First-principles data

At the HSE03 level, PdBr4 in #109 shows a theoretical electronic band gap of 0.00 eV. According to DFT-HSE06, VZr2 in P6/mmm has a theoretical electronic band gap of 0.00 eV. Experiment gives unstrained CdTe (zincblende, F-43m) a band gap of 1.4 eV. At the DFT-PBEsol level, zinc-blende CdTe in F-43m (-2% biaxial strain in the (110) plane) shows a theoretical electronic band gap of 0.62 eV. According to PBEsol+D3, SrLiAs in #187 has a theoretical electronic band gap of 0.60 eV. Experiment gives SnCdLi2S4 (Pmn21) an optical gap of 3.26 eV (diffuse-reflectance spectroscopy). At the DFT-HSE06 level, SnCdLi2S4 in #121 shows a theoretical electronic band gap of 2.98 eV. According to HISS, ZrSnHf2Se8 in #156 has a theoretical electronic band gap of 1.31 eV. According to DFT-HSE06, ordered Mg0.8Zn0.2O in #166 ((0001) in-plane biaxial strain of +1.6%, no out-of-plane cell relaxation) has a theoretical electronic band gap of 5.08 eV. According to DFT-HSE06, Ba4Zn3AgGe4 in I-42m has a theoretical electronic band gap of 0.00 eV. At the HISS level, V5Si in #166 (keeping the Ti5Si lattice) shows a theoretical electronic band gap of 0.00 eV. At the HISS+SOC level, AlGaBeTe4 in #82 (biaxial ε_∥ = +0.8%, (001) plane) shows a theoretical electronic band gap of 1.75 eV. According to DFT-HSE06, ordered HgS0.25Te0.75 in #38 has a theoretical electronic band gap of 0.00 eV. According to DFT-HSE06, LaAlSn in P-6m2 has a theoretical electronic band gap of 0.00 eV. At the mBJ level, MgCd4S5 in R3m (-3.6% biaxial strain in the (11-20) plane, other dimensions held) shows a theoretical electronic band gap of 2.85 eV. At the M06-SX level, Be3HgSe3Te in #156 shows a theoretical electronic band gap of 0.00 eV. According to DD-r2SCANH, tetragonal barium peroxide (uniaxial strain ε = -3% along [100]) has a theoretical electronic band gap of 5.13 eV. At the DFT-HSE06 level, Ni2Pt3 in #12 shows a theoretical electronic band gap of 0.00 eV.